First-principles data

Task: estimate the optB88-vdW//rev-vdW-DF2 result for Al(CH3)3Cl adsorbed on Rh(211) (remark: the same calculation in rev-vdW-DF2 missed its lab check; a pose with a barely broken bond is lower; some starts fell apart, so it may be short-lived).
Answer: formation energy referenced to solid Al and gas-phase CH₄, HCl and H₂ -0.91 eV

Q: What does HSE06 on r²SCAN geometries give for an O atom (bonded to 3 Ga; 1.87 Å from the defect) at interstitial H (charge +1; as a hydroxyl; nearest metals Ga at 2.4 Å, Ga at 2.4 Å, Ga at 2.7 Å, Ga at 2.8 Å and Ga at 3.2 Å) in amorphous oxide with a metal composition of In:Ga:Zn = 1:2:1 (remark: such values missed their lab check; a learned potential made the glass; includes a lasting rearrangement of the glass; the sign means little, as η is near 1)?
A: The ¹⁷O C_Q is -4.84 MHz.

Q: What does rev-vdW-DF2 with HSE06 band edges give for an interstitial Cr atom in GaP (using elemental reference phases for the atomic chemical potentials) (remark: a lower state may be missing; not checked against measurements)?
A: The energy of defect formation with the Fermi level at the gap centre is 2.53 eV and the preferred defect charge q with the electron chemical potential at mid-gap is 1 e.

Q: What does r²SCAN+rVV10 give for epitaxial W strained to the in-plane lattice of Al(110) (3-layer film)?
A: The work function is 4.38 eV, the d_min between first-ML atoms and substrate Al is 2.76 angstrom, the top-layer spin magnetic moment per atom (Hirshfeld, absolute value) is 0.00 μ_B and the top-layer d-band centroid relative to the Fermi energy is 0.14 eV.

Q: What does PBEsol give for wz-AlN:Be,Hf with 4.17% Be and 4.17% Hf as percentages of all cation sites (0 GPa, Al₄₄Be₂Hf₂N₄₈ quasirandom supercell, single configuration)?
A: The ε11^S (static, ⊥ c) is 8.69 and the static relative permittivity εr along c at constant strain is 10.51.

Task: estimate the r²SCAN+rVV10 result for alpha-cristobalite SiO₂ (101) surface bearing 4.9 F per square nanometre (1.63 nm² supercell).
Answer: VBM position of the slab on the absolute vacuum scale -9.39 eV and E_CBM − E_vac of the slab -2.32 eV

Q: What does r²SCAN+rVV10//rev-vdW-DF2 give for adsorbed B2 on Ir(111) (remark: the same calculation in rev-vdW-DF2 missed its lab check)?
A: The energy of formation from BH₃(g) and H₂(g) is -3.07 eV.

Q: What does PBE0-D3(BJ) give for gaseous InMe2(SiH3)?
A: The permanent dipole moment is 1.02 D, the E(HOMO) is -6.87 eV, the theoretical H-L gap is 5.31 eV, the zero-point correction is 247.2 kJ mol⁻¹, the standard molar entropy at 298 K is 418 J/(mol K) and the harmonic frequency of the mode with the highest IR intensity is 852 cm⁻¹.

Q: What does a collision-limit estimate on ωB97M-V//PBE0-D3(BJ) give for the gas-phase reaction AlMeCl2(NH2Me) → AlMeCl2 + MeNH2 (remark: not checked against measurements)?
A: The upper-bound log10 k(p→∞) at 200 °C, with k in s⁻¹ is 1.8, the upper-bound log10 k(p→∞) at 300 °C, with k in s⁻¹ is 4.6 and the upper-bound log10 k(p→∞) at 400 °C, with k in s⁻¹ is 6.6.

Q: What does scalar-relativistic CCSD(T) give for an isolated neutral Ru–Ru atom pair (lowest state identified, spin-unrestricted SCF) (remark: unlike r2SCAN's)?
A: The number of spin-up minus spin-down electrons with the atoms 0.7 Å apart is 4 and the number of spin-up minus spin-down electrons with the atoms 2 Å apart is 0.00.

Task: estimate the r²SCAN+rVV10 result for a vanadium substitutional on Ge in cristobalite-like GeSe₂ in I4̄2d.
Answer: number of unpaired electrons in the +1 charge state 0.0, number of unpaired electrons in the 0 charge state 1, number of unpaired electrons in the -1 charge state 2, number of unpaired electrons in the -3 charge state 2, m_loc(V), q = 0, PAW-sphere projection 1.12 μ_B and m_loc(V), q = -1, PAW-sphere projection 1.81 μ_B

Task: estimate the r²SCAN on HSE06 geometries result for B on Si's site next to Pt on Si's site in diamond cubic Si in Fd-3m (charge 0, spin 1/2, about C3v symmetry, nucleus: Si with 4 Si at 2.35 to 2.37 Å, 6.14 Å from the atom with the most spin, mean of 3 alike) (remark: the isotropic part lacks core polarization).
Answer: isotropic HFCC of ²⁹Si -25.6 MHz and ²⁹Si dipolar hyperfine coupling T (A∥ = a_iso + 2T) -4.71 MHz

Q: What does RPBE ΔSCF on r²SCAN+rVV10 geometries give for a C atom (in C2H6N; bonded to 3 H and N; one of 2 alike) of the adsorbed product of the step SiMe3(NMe2) → SiMe3* + NMe2* on bare Pt(111) slab (at a coverage of 0.94/nm²) (remark: its lab check passed, but had no case like this; the program warned about the relaxation's electronic state; the product may have lower forms)?
A: The C 1s binding energy (referenced to the Fermi level, calibrated to one measured line) is 284.80 eV.

Task: estimate the r2SCAN result for the Σ25 (534)[11-2] symmetric tilt grain boundary in rock-salt TiN (remark: not checked against measurements).
Answer: GB energy 2.486 J/m^2 and excess volume per area, ΔV/A 0.36 angstrom

Task: estimate the ωB97X-D3(BJ) result for gaseous InCl(NEtMe)⁺ (singlet, rearranged, cation of: chloro(ethylmethylamido)indium) (remark: the ion is at best metastable).
Answer: stockholder (Hirshfeld) charge on In 0.61 e and stockholder (Hirshfeld) charge on Cl 0.10 e

Task: estimate the ωB97M-V//PBE0-D3(BJ) result for the gas-phase reaction InH2Br → InH + HBr (remark: not checked against measurements).
Answer: ΔH(298 K) of reaction 145.5 kJ mol⁻¹, G(products) − G(reactants) at 298 K and 1 bar 110 kJ mol⁻¹, G(products) − G(reactants) at 500 K and 1 bar 86 kJ mol⁻¹ and G(products) − G(reactants) at 700 K and 1 bar 63 kJ mol⁻¹

Q: What does rev-vdW-DF2//r²SCAN+rVV10 give for the reaction Hf(C2H5)2* + 2 F* → Hf vacancy + HfF2(C2H5)2(g) at a top Hf atom (originally bonded to 5 F and 1 O) on a-HfO₂ with an areal fluorine density of 6.7×10¹⁴ cm⁻² (1.19 nm² supercell) (remark: not checked against measurements; a state may be metastable; one patch of a glass that a learned potential made; the surface is metastable, as it has a lower form)?
A: The energy required for desorption of the etch product is 3.20 eV.

Q: What does r2SCAN give for a N self-interstitial neighboring a N self-interstitial in AlN (q = 0) (remark: such values missed their lab check)?
A: The initial-state chemical shift of the nitrogen 1s binding energy for one atom 2.9 Å from the centre of the defect, referenced to the perfect lattice is -0.47 eV, the initial-state chemical shift of the nitrogen 1s binding energy for one atom 3.1 Å from the centre of the defect, referenced to the perfect lattice is 0.28 eV and the initial-state chemical shift of the nitrogen 1s binding energy for one atom 3.2 Å from the centre of the defect, referenced to the perfect lattice is -0.25 eV.

Task: estimate the HSE06 on r²SCAN+rVV10 geometries result for an isolated slab with 2 metal-atom layers built from bulk ferroelectric Pca21 ZrO₂ in the (111) orientation (polar along c, each face carrying 4 H₂O per 46 Å² cell, with 1 H⁺ fewer on the positive face and 1 more on the negative face) (remark: not checked against measurements; some molecules are loosely bound and turn easily; sensitive to the arrangement of H; the k-mesh can miss a band edge).
Answer: E_vac − E_CBM(bulk) at the positive polar face 1.44 eV and electron affinity χ of the negatively poled surface, referenced to the bulk conduction band minimum 0.76 eV

Task: estimate the r²SCAN+rVV10 result for one Pd atom on a free-standing octahedral (1T) HfS₂ monolayer missing one S atom from its upper face (saddle-point geometry for through-sheet diffusion) (remark: the spin state depends on the k-mesh).
Answer: Hirshfeld spin moment of Pd 0.00 μ_B and M_tot 0 μ_B

Q: What does TASK give for H_i point defect near the interface of a-HfO₂ on a-In₃GaZn₂O₈ (on the a-In₃GaZn₂O₈ side, 3.0 Å from interface 1, bonds: 1 O at charge +1, 1 Ga and 1 In at charge -1) (remark: one site in one model; one charge is only metastable; the same calculation in HSE06 missed its lab check)?
A: The Fermi level above the amorphous In₃GaZn₂O₈ VBM at which charge states +1 and 0 have equal formation energy is 4.33 eV.

Q: What does RPBE ΔSCF on r²SCAN+rVV10 geometries give for a surface Ru atom (bonded to 9 Ru, and to N of the adsorbate; level with the adsorbate-free surface's top heavy atom; one of 2 alike) beside the adsorbed product of the step Ta(NMe2)5 → Ta(NMe2)4* + NMe2* on bare Ru(0001) slab (at a coverage of 0.99/nm²) (remark: its lab check passed, but had no case like this; the product may have lower forms)?
A: The Ru 3d5/2 binding energy (referenced to the Fermi level, calibrated to one measured line) is 279.82 eV and the ΔBE(Ru 3d5/2) vs. the substrate peak is -0.17 eV.

Task: estimate the LAK + Boltzmann transport with a constant mean free path result for monoclinic Au₄Ca₅ in P2₁/c (crystal structure from r2SCAN, cell edges c, a, b in order of increasing length) (remark: not checked against measurements).
Answer: Δρ⊥/ρ0 (orbital, averaged over three axes, Bλ = 100 T·nm) 4.7 %, Δρ⊥/ρ0 (orbital, averaged over three axes, Bλ = 1000 T·nm) 92 %, ordinary (orbital) longitudinal magnetoresistance averaged over three axes at a field–mean-free-path product of 100 T nm 2.9 % and ordinary (orbital) longitudinal magnetoresistance averaged over three axes at a field–mean-free-path product of 1000 T nm 38 %

Q: What does HSE06 on r²SCAN geometries give for an O atom (bonded to 1 In, 1 Ga and 1 Zn; 3.26 Å from the defect) at interstitial H (charge -1; as H on metal; nearest metals Zn at 1.8 Å, Zn at 2.0 Å, Ga at 2.0 Å, Ga at 2.8 Å and Zn at 3.1 Å) in a-InGaZnO₄ cooled at a rate of 3 × 10¹² K/s (remark: such values missed their lab check; a learned potential made the glass; usually not the lowest form at this charge)?
A: The ¹⁷O C_Q is 5.97 MHz.